hybrid DFT (HSE06) run on HfZrO4 (space group Pc), vacancy of O next to a vacancy of O, on the O site with 2 Hf + 1 Zr neighbours at a mean 2.11 Å and the O site with 2 Hf + 2 Zr neighbours at a mean 2.19 Å, net spin 0 μB at charge +2 and 1 μB at charge +1 (remark: such energies were too low in their lab check) finished: vertical optical emission energy, conduction band to defect, charge +2 before capture = 0.58 eV, vertical photoionization energy for electron emission from charge state +1 = 2.96 eV
DD-r2SCAN run on alpha-quartz germania (space group P3121), Y_Ge defect, total spin moment of 2 μB in the +1 charge state and 1 μB in the 0 charge state (remark: it has rearranged away from the named sites; the same atoms are lower as another defect; the spin is unsure; such values missed their lab check) finished: vertical optical emission energy, conduction band to defect, charge +1 before capture = 3.33 eV, vertical photoionization energy for electron emission from charge state 0 = 6.88 eV, vertical photoluminescence energy for hole capture at charge 0 = 0.94 eV, vertical hole photoionization energy of the defect in charge state +1 = 4.50 eV
hybrid DFT (HSE06) run on monoclinic hafnia, Mg_Hf–H_i, total spin moment of 1 μB in the 0 charge state and 0 μB in the -1 charge state (remark: one charge is never the lowest (negative U); such energies were too low in their lab check) finished: vertical optical emission energy, conduction band to defect, charge 0 before capture = 3.37 eV
HISS run on diamond cubic silicon (space group Fd-3m), Si_i defect, total spin moment of 1 μB in the +1 charge state and 0 μB in the 0 charge state, with a metastable structure in the 0 charge state (remark: one charge is never the lowest (negative U); such values missed their lab check) finished: vertical optical emission energy, conduction band to defect, charge +1 before capture = 0.26 eV, vertical photoionization energy for electron emission from charge state 0 = 0.94 eV, vertical photoluminescence energy for hole capture at charge 0 = 0.48 eV, vertical hole photoionization energy of the defect in charge state +1 = 1.16 eV
DD-r2SCAN run on rutile tin dioxide, Mo_Sn defect, total spin moment of 1 μB in the +1 charge state and 2 μB in the 0 charge state (remark: such values missed their lab check) finished: vertical optical emission energy, conduction band to defect, charge +1 before capture = 0.10 eV, vertical photoionization energy for electron emission from charge state 0 = 1.89 eV, vertical photoluminescence energy for hole capture at charge 0 = 2.10 eV, vertical hole photoionization energy of the defect in charge state +1 = 3.89 eV
HISS run on cubic yttria (space group Ia-3), Cu_Y defect, at the Y site with 6 O neighbors (average distance 2.28 Å), spin moment 1 μB in the -1 charge state and 0 μB in the -2 charge state (remark: it has rearranged away from the named sites; the host also self-traps holes; such values missed their lab check) finished: vertical photoluminescence energy for hole capture at charge -2 = 2.41 eV, vertical hole photoionization energy of the defect in charge state -1 = 5.80 eV
DD-r2SCAN run on rutile titanium dioxide, Vac_O defect, total spin moment of 1 μB in the +1 charge state and 2 μB in the 0 charge state (remark: depends on the cell's size; the host also self-traps holes; such values missed their lab check) finished: vertical photoluminescence energy for hole capture at charge 0 = 2.36 eV
HISS run on zinc-blende Si0.5Ge0.5 (space group F-43m), B_Ge–Vac_Ge, ordered alloy, total magnetic moment 0 μB for q = -1 and 1 μB for q = -2, metastable configuration for q = -1 (remark: the same atoms are lower as another defect; the spin is unsure; the pair isn't bound at some charges; such values missed their lab check) finished: vertical optical emission energy, conduction band to defect, charge -1 before capture = 0.35 eV, vertical photoionization energy for electron emission from charge state -2 = 0.77 eV, vertical photoluminescence energy for hole capture at charge -2 = 0.58 eV, vertical hole photoionization energy of the defect in charge state -1 = 1.00 eV
DFT (r2SCAN) run on beta-silicon nitride, Ge_Si–P_Si, total spin moment of 0 μB in the +1 charge state and 1 μB in the 0 charge state (remark: one charge is never the lowest (negative U); such energies were too low in their lab check) finished: vertical optical emission energy, conduction band to defect, charge +1 before capture = 0.12 eV, vertical photoionization energy for electron emission from charge state 0 = 2.60 eV, vertical photoluminescence energy for hole capture at charge 0 = 2.39 eV, vertical hole photoionization energy of the defect in charge state +1 = 4.87 eV
HISS run on monoclinic ZrO2 (space group P21/c), Pd on Zr's site, net spin 1 μB at charge -3 and 0 μB at charge -4 (remark: it has rearranged away from the named sites; a lower electronic state was found; the host also self-traps holes; such values missed their lab check) finished: vertical photoluminescence energy for hole capture at charge -4 = 3.53 eV
DFT (r2SCAN) run on zinc-blende cadmium telluride (space group F-43m), Pd_Cd defect, total spin moment of 2 μB in the 0 charge state and 1 μB in the -1 charge state (remark: such energies were too low in their lab check) finished: vertical optical emission energy, conduction band to defect, charge 0 before capture = 0.35 eV, vertical photoionization energy for electron emission from charge state -1 = 0.67 eV, vertical photoluminescence energy for hole capture at charge -1 = 0.50 eV, vertical hole photoionization energy of the defect in charge state 0 = 0.82 eV
HISS run on zinc-blende gallium antimonide (space group F-43m), Vac_Ga defect, total spin moment of 2 μB in the -1 charge state and 1 μB in the -2 charge state (remark: the spin is unsure; such values missed their lab check) finished: vertical optical emission energy, conduction band to defect, charge -1 before capture = 0.55 eV, vertical photoionization energy for electron emission from charge state -2 = 0.78 eV, vertical photoluminescence energy for hole capture at charge -2 = 0.30 eV, vertical hole photoionization energy of the defect in charge state -1 = 0.53 eV
DFT (r2SCAN) run on wurtzite zinc oxide, In_Zn–Vac_O, total spin moment of 1 μB in the +2 charge state and 0 μB in the +1 charge state (remark: one charge is never the lowest (negative U); the pair isn't bound at some charges; one charge would lose its carrier to a band; such energies were too low in their lab check) finished: vertical optical emission energy, conduction band to defect, charge +2 before capture = 0.75 eV, vertical hole photoionization energy of the defect in charge state +2 = 0.50 eV
DFT (r2SCAN) run on cubic indium(III) oxide, C_O–H_i, total spin moment of 1 μB in the +2 charge state and 0 μB in the +1 charge state (remark: it has rearranged away from the named sites; one charge is never the lowest (negative U); the host also self-traps holes; such energies were too low in their lab check) finished: vertical photoluminescence energy for hole capture at charge +1 = 0.56 eV
HISS run on 4H-SiC (space group P63mc), Si on C's site next to a vacancy of C, on the quasi-cubic site of C and the quasi-cubic site of C, net spin 0 μB at charge +2 and 1 μB at charge +1 (remark: such values missed their lab check) finished: vertical optical emission energy, conduction band to defect, charge +2 before capture = 1.54 eV, vertical photoionization energy for electron emission from charge state +1 = 2.76 eV, vertical photoluminescence energy for hole capture at charge +1 = 0.92 eV, vertical hole photoionization energy of the defect in charge state +2 = 2.14 eV
DFT (r2SCAN) run on α-aluminum oxide, Tc_Al defect, total spin moment of 3 μB in the +1 charge state and 2 μB in the 0 charge state (remark: such energies were too low in their lab check) finished: vertical optical emission energy, conduction band to defect, charge +1 before capture = 2.73 eV, vertical photoionization energy for electron emission from charge state 0 = 4.77 eV, vertical photoluminescence energy for hole capture at charge 0 = 2.38 eV, vertical hole photoionization energy of the defect in charge state +1 = 4.42 eV